{"formula": "BSiGeP", "sg": "#9", "xc": "WC", "formation energy [eV per atom]": -0.09}
{"formula": "B3As2Sb", "sg": "#44", "xc": "PET-MAD-S 1.6 (machine-learned potential)", "formation energy [eV per atom]": 0.07}
{"formula": "Sr3Ag2Mg2P4", "sg": "P-3m1", "xc": "AM05", "formation energy [eV per atom]": -0.87}
{"formula": "Al5As3Sb2", "sg": "#160", "xc": "HSE", "formation energy [eV per atom]": -0.45}
{"formula": "Li2S", "sg": "Pnma", "xc": "LDA", "remark": "doubtful: it includes the strain energy of another functional's geometry", "formation energy [eV per atom]": -1.42, "measured": "Li2S (Fm-3m): formation enthalpy -441.4 kJ/mol (298.15 K)"}
{"formula": "CsInW2O8 (cesium indium tungsten oxide)", "sg": "#164", "xc": "GGA-PBEsol", "formation energy [eV per atom]": -2.10}
{"formula": "Lu4SiGe3O14", "sg": "#166", "xc": "r2SCAN+D3(BJ)", "formation energy [eV per atom]": -3.03}
{"formula": "GaIn2BP4", "sg": "#38", "xc": "HSE", "formation energy [eV per atom]": -0.15}
{"formula": "BaGaAlSe4 (barium gallium aluminum selenide)", "sg": "#125", "xc": "rMS-RPBEl", "formation energy [eV per atom]": -1.21}
{"formula": "BaSr2CdTe4 (barium strontium cadmium telluride)", "sg": "#65", "xc": "PET-OMat-S (machine-learned potential)", "formation energy [eV per atom]": -1.34}
{"formula": "Ba2O2Te", "sg": "#12", "xc": "GGA-PBEsol", "formation energy [eV per atom]": -1.83}
{"formula": "VAu7", "sg": "Fm-3m", "xc": "PET-OMat-S (machine-learned potential)", "formation energy [eV per atom]": 0.06}